orthorhombic CCo3 in Pnma, No. 62 | RPBE//rev-vdW-DF2 (remark: not checked against measurements) | harmonic free energy of formation at 200 °C: 0.133 eV/atom | harmonic free energy of formation at 300 °C: 0.130 eV/atom | harmonic free energy of formation at 400 °C: 0.128 eV/atom
ZrO2:(Sc,V) in the polar Pca2₁ phase, on 9.38% and 9.38% of cation sites respectively, unstressed, one Zr26Sc3V3O64 special quasi-random structure, single-domain, long axis labelled 1, positive 3 along the polarization relative to the fluorite parent phase | hybrid DFT (HSE06) (remark: not checked against measurements; functionals disagree widely) | piezoelectric constant d33: -0.8 pm/V | piezoelectric constant d33,f of a clamped film (along c): -1.78 pm/V
B-substituted wurtzite GaN (8.33% cation-site substitution), unstressed, one Ga44B4N48 SQS, uniform polarity inversion across the flat-layer hexagonal state | DFT-PBEsol (remark: not checked against measurements) | switching barrier: 423.4 meV per formula unit | energy of the reversed state relative to the start, with the dopants left in place: 0.0 meV per formula unit
dissociative attachment process e + SiH3 → H⁻ + SiH2 in the gas phase | B2GP-PLYP-D3(BJ)//ωB97X-D3(BJ) (remark: not checked against measurements) | thermochemical threshold energy at 0 K: 2.44 eV
a-Si3N4 (4.3 NH2/nm², 4.3 NH/nm²) vs. a-SiO2 (4.1 OH/nm²), initial uptake of MoCl5 after the inhibitor trimethoxy(propyl)silane (100 Pa; a full layer wherever it stays), precursor gas at 10 Pa | transition-state theory on rev-vdW-DF2//r²SCAN+rVV10 (no better than guessing on published processes) (remark: this method missed its lab check on sticking probabilities; first steps on ideal surfaces, not a film's selectivity; one patch of a glass that a learned potential made; the slab has a lower form; this approach missed its lab check on selectivity; uptake on Si3N4 may be too high; uptake on SiO2 may be too low) | log10 of the uptake rate on Si3N4 over that on SiO2 (250 °C): 2.0 | log10 of the uptake rate on Si3N4 over that on SiO2 (400 °C): 2.0
Ru(0001) surface covered by disordered RuO2 with 3.8 OH/nm² (Ru native-oxide model), WF6 adsorbed, cell footprint 1.57 nm² | optB88-vdW//r²SCAN+rVV10 (remark: not checked against measurements; includes a rearrangement of the surface; its electronic state is in doubt; one patch of a glass that a learned potential made) | molecular adsorption energy (negative if bound): -1.01 eV
monoclinic HfO2, niobium substituting for hafnium (NbHf), defect charge of +1 | DFT (r2SCAN) | on-site force constant of Nb (softest direction): 28.1 eV/Å² | on-site force constant of Nb (intermediate direction): 28.6 eV/Å² | on-site force constant of Nb (stiffest direction): 30.0 eV/Å²
clean (111) surface of iridium, surface Ir atom (bonded to 9 Ir, and to Cl of the adsorbate; level with the adsorbate-free surface's top heavy atom; one of 5 alike) beside reacted WCl6 (split into Cl5W (on Ir) and Cl (on Ir)), surface coverage 0.98 nm⁻² | PBEsol ΔSCF on r²SCAN+rVV10 geometries (remark: its lab check passed, but had no case like this; other products may be lower) | core-level Ir 4f7/2 binding energy (from the Fermi level, calibrated to one measured line): 60.53 eV | core-level Ir 4f7/2 binding-energy shift (relative to the substrate's own line): -0.28 eV
elementary step SiCl2CH2CHCH2* → SiClCH2CHCH2* + Cl* at the Co/Si-terminated (100) surface of CoSi | RPBE//rev-vdW-DF2 (remark: not checked against measurements) | reaction energy (each species adsorbed separately): 0.20 eV
4H polytype of SiC (P6₃mc) with arsenic substituted for 2.08% of its carbon atoms (1.0×10²¹ dopants per cm³), neutral impurity under periodic boundary conditions, hexagonal-layer site surrounded by 4 Si, site-symmetry group 3m, cell held at the undoped r2SCAN lattice, without spin-orbit coupling | HSE06 on r²SCAN geometries (remark: not checked against measurements; another form is close in energy, and other methods may prefer it) | dopant scattering potential for electrons (rms matrix element times cell volume, between states 1.18 Å⁻¹ apart and 0.00 eV from the band edge): 73 eV Å³
antiparallel ZrSe2 bilayer undergoing an interlayer translation from the AbC AcB to the AbC BaC registry, strain: +4% biaxial, stacking order: bottom → top, anions: uppercase | r²SCAN+rVV10 (remark: not checked against measurements) | peak interlayer shear stress: 233 MPa | 2D elastic constant C11 of one layer: 56.6 N/m | 2D elastic constant C12 of one layer: 6.7 N/m
gaseous Fe(CO)4(OH2) | ωB97M-V//PBE0-D3(BJ) | ground-state spin multiplicity: 1
TiN(100) (clean surface), reaction MoCl5 → MoCl4* + Cl* at a full inhibitor layer of aniline (bound by aniline → C6H6N* + ½ H2; 4.5 per nm²), less one molecule per cell,, cell footprint 1.78 nm² | r²SCAN+rVV10 (remark: not checked against measurements; from a constrained structure, not a true saddle; the top may be a constrained point on the way into the layer) | transition-state energy (relative to the separated reactants): -1.36 eV | shift of the transition-state energy by the inhibitor (inhibited less uninhibited surface, each at its best site): 4.27 eV
isolated Ar⁰–Ru⁰ atom pair, lowest-energy electronic solution found, classical scattering integral over the repulsive part of the pair potential, energy as ECM | scalar-relativistic Hartree-Fock (remark: not checked against measurements) | momentum-transfer cross section (at 100 eV): 4.00 Å² | momentum-transfer cross section (at 300 eV): 2.42 Å² | momentum-transfer cross section (at 1000 eV): 1.28 Å² | momentum-transfer cross section (at 3000 eV): 0.621 Å²
Si (001) (2×1 phase, H-capped elsewhere), band of the bend of GeH bonded to Ge and two Si (2 modes per cell) at the reacting site after the step SiH4(g) → SiH3* + H* (at the two atoms of one dimer (bare Ge and bare Ge)), cell covering 2.4 square nanometres | DFT-PBEsol (remark: the product may have lower forms) | harmonic wavenumber (intensity-weighted mean): 541 cm-1
a-SiO2 (4.1 OH/nm²), C atom (in C3H6O; bonded to 3 H and C; C-C 1.51 Å) of reacted acetone (inserted into a surface Si-O bond), surface coverage 0.69 nm⁻² | r²SCAN+rVV10 (remark: one small patch, and a learned potential made the glass; the surface is metastable, as it has a lower form; other products may be lower) | bond length C-H: 1.09 Å | height above the adsorbate-free surface's top heavy atom: 0.2 Å